silver zinc fluoride Ag3Zn2F7 in I4/mmm, No. 139 by DFT-HSE06 => theoretical band gap E_g 3.2 eV
samarium copper oxide SmCu2O4 in C2/c, No. 15 by DFT-r2SCAN => electron effective mass 1.10 m0
BaYMn2O6 in C2/m by r²SCAN+U => site-projected magnetic moment of Mn 3.12 μB
copper gold silicide Cu2AuSi in Pmm2, No. 25 by DFT-r2SCAN => d_NN(Cu–Cu) 2.48 Å, Cu–Si nearest-neighbor distance 2.48 Å, Au–Si nearest-neighbor distance 2.62 Å
strontium ruthenium oxide SrRuO3 in C2221, No. 20 by DFT-r2SCAN => average QTAIM charge of Sr 1.66 e, average QTAIM charge of Ru 1.75 e, average QTAIM charge of O -1.14 e
Sr-Pd-Bi compound Sr2Pd3Bi in R-3m, No. 166 by DFT-r2SCAN => λ_dip (reflectance) 700 nm, reflectivity at the dip 55 %
vanadium phosphide V12P7 in P-6, No. 174 by DFT-r2SCAN => average Bader volume per V atom 10.1 Å3, average Bader volume per P atom 16.9 Å3
W-Mo compound WMo2 in I4/mmm, No. 139 by DFT-r2SCAN => d_NN(Mo–Mo) 2.73 Å, W–Mo nearest-neighbor distance 2.73 Å
Ta-Nb-Au compound TaNb2Au in P4mm, No. 99 by DFT-r2SCAN => CIELAB lightness L* 80, colour parameter a* 1, CIE 1976 b* coordinate 1, chroma C* 1
Ba-Pd-Ga-Sn compound BaPd2GaSn in P4/nmm, No. 129 by DFT-r2SCAN => bulk resistivity times mean free path along the axis where the product is largest 44.9 ×10⁻¹⁶ Ω m²
BaMg6Si2 in P4/mmm by DFT-r2SCAN => bulk resistivity times mean free path along the axis where the product is largest 22.9 ×10⁻¹⁶ Ω m²
strontium manganese niobium oxide Sr3MnNb2O9 in P-3m1, No. 164 by r²SCAN+U => electron effective mass 1.10 m0